Cu2ZrGeO6 in I4/mmm by DFT-r2SCAN -> largest atomic magnetic moment 0.44 μ_B, magnetisation μ_0M 0.01 T, absolute value of the spin polarization at E_F 20 %, ferromagnetic stabilization energy relative to the lowest competing magnetic order -48 meV per magnetic atom
Ag2Mn4GeTe3 in P-4m2 by r2SCAN+rVV10 -> volume per atom 24.7 A^3/atom
Ba2ZnZrS5 in Cm by DFT-r2SCAN -> volume per atom 25.4 A^3/atom
Hg2ZnSe2I2 in C2 by DFT-r2SCAN -> heat of formation -0.45 eV per atom
YCuO3 in R-3c by r2SCAN+U -> heat of formation -2.24 eV per atom
CsMn2TeF3 in I-4m2 by DFT-HSE06 -> calculated E_g (direct) 3.81 eV
Ba3La2Sb4 in P41 by DFT-r2SCAN -> heat of formation -1.39 eV per atom
Y2CuHfO6 in C2/m by DFT-r2SCAN -> total magnetic moment per atom 0.00 μB/atom